Computed values

Within HISS+SOC, the (100) facet of Au₄CuGa intermetallic [Cmmm] (8.3 Å film) is found to have a calculated VBM–CBM gap of 0.0 eV.
Within MS1, Hf4TaSb4 [I4/m] is found to have a mean density of states in a window of roughly ±0.4 eV centred on E_F of 0.734 states/eV per atom.
Sc₃Zr intermetallic [C2/m] was studied in DFT (r2SCAN), where its cell length a equals 6.531 Å, its b equals 6.530 Å and its unit cell dimension c equals 9.632 Å.
Within PET-MAD-S 1.6 (machine-learned potential), the (112̄0) facet of hafnium zirconium niobium nitride Hf₂ZrNbN₄ [P6̄m2] (6.2 Å film) is found to have a specific surface energy of 2.7 J m-2.
Within SevenNet-l3i5+D3(BJ) (machine-learned potential), an antimony atom occupying a tellurium lattice site (5-fold site) in β-tellurium monoiodide (1 in 12) is found to have a substitutional energy of -0.3 eV.
The neutral oxygen interstitial in ordered In₀.₃₇₅Ga₀.₆₂₅Se₀.₅S₀.₅ [P1] (32-atom cell, from the pure elements) was studied in r2SCAN+D3(BJ), where its defect formation enthalpy ΔH_f equals -1.7 eV.
Within hybrid DFT (HSE06), Cr substituting for Ta in double perovskite Sr2AlTaO6 [Fm-3m] (1 in 4) (remark: doubtful) is found to have a calculated largest spacing between adjacent energy levels near the Fermi level of 1.667 eV.
Ti₆W₃Co₂Ni intermetallic [Cmmm] was studied in DFT (r2SCAN) (remark: doubtful: a missing or small moment may come from starting with too little spin, or none), where its enthalpy of formation equals -0.1 eV per atom.
The (001) facet of Co₅Ni₂ intermetallic [C2/m] (5.4 Å film) was studied in vdW-DF2, where its net magnetic moment μ equals 1.4 μB per atom.
A free-standing 2D crystal of cobalt(III) chloride [R3̄] (3 layers) was studied in rev-vdW-DF2, where its cleaving energy equals 0.2 J m-2.
Within hybrid DFT (HSE06), neutral antisite indium on the silver sublattice in Au₂AgIn₂Sn intermetallic [P4̄m2] (24-atom cell) (remark: doubtful) is found to have a mean density of states in a window of roughly ±0.4 eV centred on E_F of 0.285 states/eV per atom.
Within PBEsol+DMFT, the (112̄0) facet of Fe₅Pt intermetallic [R3̄m] (3.9 Å film) (remark: not the ground state) is found to have a maximum long-time d-shell magnetic moment in the paramagnetic phase of 2.796 μ_B and a maximum instantaneous local moment of a d shell of 2.939 μ_B.
SrSn2Te3 [P-3m1] was studied in DFT-PBEsol, where its softest optical mode frequency at q = 0 (negative if unstable) equals 49.32 cm⁻¹.
Within r2SCAN+SOC, a bismuth atom occupying an antimony lattice site (4-fold site) in Ni₄Y₂GeSb₃ [P4̄m2] (1 in 12) (remark: doubtful: it includes the strain energy of another functional's geometry) is found to have a substitutional energy of 1.2 eV.
The neutral yttrium vacancy in Zn₃PtRhIrY₃ [P3] (27-atom cell, from the pure elements) was studied in optB88-vdW (remark: doubtful: it includes the strain energy of another functional's geometry), where its defect formation enthalpy ΔH_f equals 3.6 eV.
the titanium gallium oxide Ti₃GaO₆ [R3] was studied in DFT-PBEsol (remark: doubtful: two programs disagree under PBEsol), where its net magnetic moment μ equals 0.2 μB per atom.
A nickel atom occupying a cobalt lattice site in RuCo₂PtAl₄ intermetallic [C2/m] (1 in 8) was studied in PET-OMat-S (machine-learned potential), where its substitutional energy equals -0.1 eV.
A sheet of Ta2WS5Se [Cm] (2 layers) was studied in HSE06+D3(BJ) (remark: doubtful), where its workfunction equals 6.0 eV.
Within DFT (r2SCAN), the (100) surface of Au2CuSn3 [C2/m] (13.0 Å film) is found to have an average nearest-neighbour interatomic distance of 2.696 Å, a film thickness measured between the outermost atomic centers of 11.77 Å and a minimum nearest-neighbour distance of 2.589 Å.
Within DFT-PBEsol, a slab cut parallel to the (101) plane of tantalum ruthenium germanide TaRu₃Ge₂ (about 11 Å thick (on the ordered crystal's own axes), with Pd for the outermost Ru) is found to have a workfunction of 4.8 eV.
Within PET-OMat-S (machine-learned potential), the (001) facet of Fe₆PtNi₂ intermetallic [C2/m] (10.5 Å film) is found to have a specific surface energy of 2.4 J m-2.
NbRu₃ intermetallic [P6₃/mmc] was studied in DFT-PBEsol, where its enthalpy of formation equals -0.1 eV per atom.
the potassium tantalate(112̄0) surface [R3̄] (5.4 Å film) was studied in HISS, where its conduction band minimum below the vacuum level equals 1.1 eV.
Within GAM, the (010) facet of Ag₆ZnGa₅ intermetallic [C2/m] (13.1 Å film) is found to have a mean density of states in a window of roughly ±0.2 eV centred on E_F of 0.343 states/eV per atom.